Within optB88-vdW, rhombohedral LiAuH2 in R-3m is found to have a lowest zone-centre optic mode frequency (negative when imaginary) of 231.8 cm^-1.

tetragonal NaLiAg2HfS4 in P-42m (biaxially strained by +2% in the (001) plane) was studied in r2SCAN, where its perpendicular strain ε_⊥ along the (001) normal equals -1.115 %.